DFT results

(112̄0)-oriented Ti₂CO surface (No. 166), 7.5 Å thick layer
functional: LDA
density of states within about 0.2 eV of the Fermi level: 0.457 states/eV per atom

Co₂Pd, thin film exposing the (001) face, thickness ≈ 12 Å, indexed as {110} in the underlying cubic cell
functional: PBE
density of states within about 0.2 eV of the Fermi level: 1.088 states/eV per atom
spin polarisation near the Fermi level: -73.89 %
largest spin moment on one atom: 2.002 μB

SrPb (No. 63)
functional: PBE
density of states within about 0.2 eV of the Fermi level: 0.437 states/eV per atom

(112̄0)-oriented VWCN surface (No. 160), 4.5 Å thick layer
functional: r²SCAN+rVV10
density of states within about 0.2 eV of the Fermi level: 0.510 states/eV per atom

AuGa (No. 62)
functional: PBEsol
density of states within about 0.2 eV of the Fermi level: 0.228 states/eV per atom

NiSi2 (Fm-3m), (110) surface, 5.7 Å film
functional: PBE
density of states within about 0.2 eV of the Fermi level: 0.506 states/eV per atom

(101̄1)-oriented PdNi surface (No. 166), 9.3 Å thick layer
functional: PBE
density of states within about 0.2 eV of the Fermi level: 1.637 states/eV per atom
spin polarisation near the Fermi level: -68.81 %
largest spin moment on one atom: 0.875 μB

(100)-oriented TiNbGeSi₃ surface (No. 5), 4.2 Å thick layer
functional: PBEsol
density of states within about 0.2 eV of the Fermi level: 0.511 states/eV per atom

(110)-oriented MnAuZn₂ surface (No. 123), 5.9 Å thick layer
functional: PBEsol
density of states within about 0.2 eV of the Fermi level: 0.639 states/eV per atom
spin polarisation near the Fermi level: -21.09 %
largest spin moment on one atom: 3.380 μB

WTiO4 (Cmmm), (100) surface, 6.7 Å film
functional: PBE
density of states within about 0.2 eV of the Fermi level: 0.422 states/eV per atom

(001)-oriented Mn₂AlSb surface (No. 4), 14.8 Å thick layer
functional: r2SCAN
density of states within about 0.2 eV of the Fermi level: 0.561 states/eV per atom
spin polarisation near the Fermi level: -33.66 %
largest spin moment on one atom: 3.735 μB

ZnSiS₃ (No. 160), 2D form, layer count 1
functional: optB88-vdW
density of states within about 0.2 eV of the Fermi level: 0.256 states/eV per atom

1T-titanium(IV) selenide
functional: PBE+D3(BJ)
density of states within about 0.2 eV of the Fermi level: 0.311 states/eV per atom
mean Fermi velocity: 4.183 10⁵ m/s

WMoN2 (P3m1)
functional: r2SCAN
density of states within about 0.2 eV of the Fermi level: 0.627 states/eV per atom
mean Fermi velocity: 3.781 10⁵ m/s

CoSi2, (111) film, about 9 Å thick, with V for the outermost Si
functional: PBE
remark: doubtful
density of states within about 0.2 eV of the Fermi level: 0.484 states/eV per atom

rock-salt LaAs (Fm-3m), (001) surface, 12.2 Å film
functional: PBEsol
remark: doubtful
density of states within about 0.2 eV of the Fermi level: 0.062 states/eV per atom